Simulation summary

Crystal & Symmetry & Theory & Formation energy per atom [eV per atom] \\
\hline
LiLa$_2$Lu$_5$Pd$_4$ intermetallic & #123 & r2SCAN & -0.6 \\
AgGaP$_4$SiSn & #82 & r2SCAN & -0.2 \\